{"compound": "Sr2Rh3Sb", "space_group": "P63/mmc", "method": "r2SCAN meta-GGA", "average Bader volume per Sr atom [Å^3]": 17.1, "average Bader volume per Rh atom [Å^3]": 21.8, "average Bader volume per Sb atom [Å^3]": 22.9}